Computed values

According to HSE06@PBE, NaLaSn2O6 (I-42m) has a calculated Eg of 3.66 eV.
At the revPBE level, PtPdNi2Ge4 (Pm) shows a DOS near EF (about ±0.2 eV) of 0.362 states/eV per atom.
At the r2SCAN level, V4ZrCN4 (R3m) (at 7.5 GPa) shows a cell length a of 2.959 Å, a lattice parameter c of 36.15 Å, a calculated density of 6.596 g cm⁻³, a nearest-neighbor distance averaged over all atoms of 2.062 Å and an average of the 6 shortest interatomic distances from the V site of 2.062 Å.
According to RPBE, SnZr2CGe2 (I-4m2) has a volume per atom of 24.9 Å³/atom.
According to PBE, Sn (Pm-3m) has a DOS near EF (about ±0.4 eV) of 0.579 states/eV per atom and a maximum zone-centre vibrational frequency of the computational cell of 109.9 1/cm.
According to PBE+D3(BJ), W3MoS2Se6 (P3m1) (+0.8% biaxial strain in the (0001) plane) has a cell length a of 3.273 Å, a lattice parameter c of 25.14 Å, a calculated density of 8.438 g cm⁻³, a nearest-neighbor distance averaged over all atoms of 2.498 Å, a minimum first-shell distance around Mo of 2.420 Å and a longest center-to-vertex distance in the Mo coordination polyhedron of 2.534 Å.
At the r²SCAN+D3(BJ) level, ordered W0.5Mo0.5Se2 (P-6m2) (+2% biaxial strain in the (0001) plane) shows a cell length a of 3.368 Å, a lattice parameter c of 12.92 Å, a calculated density of 7.789 g cm⁻³, a nearest-neighbor distance averaged over all atoms of 2.543 Å, a minimum first-shell distance around W of 2.545 Å and a longest center-to-vertex distance in the W coordination polyhedron of 2.545 Å.
According to PBEsol, Pb2SnTiO6 (P4/mmm) has a calculated density of 8.773 g cm⁻³, a nearest-neighbor distance averaged over all atoms of 2.131 Å, a cell length a of 4.010 Å, a lattice parameter c of 7.967 Å and an average of the 6 shortest interatomic distances from the Sn site of 2.026 Å.
According to WC, a two-dimensional structure of cupric oxide (CuO) has a vacuum work function of 4.93 eV.
According to PBE+D3(BJ), ordered MgCl1.5Br0.5 (P3m1) has a calculated Eg of 4.61 eV.
At the PBE level, PbAl2HfO6 (Imm2) (-1% biaxial strain in the (010) plane) shows a volume per atom of 10.7 Å³/atom.
According to LDA, Pt2NiZn (C2/m) (on the lattice of Pt2NiCd) has a total magnetic moment per atom of 0.05 μ_B/atom.
According to r2SCAN, Ca2MgPbGe2 (P-4m2) (-1.2% biaxial strain in the (110) plane) (remark: doubtful) has a DOS near EF (about ±0.2 eV) of 0.171 states/eV per atom.
According to HSE06@PBE, ordered Sn1.5Ge1.5N4 (R3) has a calculated min. direct gap of 1.451 eV.
According to PW91, ordered Mg0.25Zn0.75O (Cm) (+3% uniaxial strain along [001]) has an E_strained − E_unstrained of 3.620 meV/atom and a uniaxial tensile stress (negative in compression) of 3.446 GPa.
According to PBE, cubic rubidium manganese fluoride (remark: not the ground state) has a bulk modulus K of 61 GPa. In experiments on RbMnF3 (Pm-3m), the bulk modulus is 67.5 GPa (perovskite, 300 K, adiabatic, ultrasonic pulse).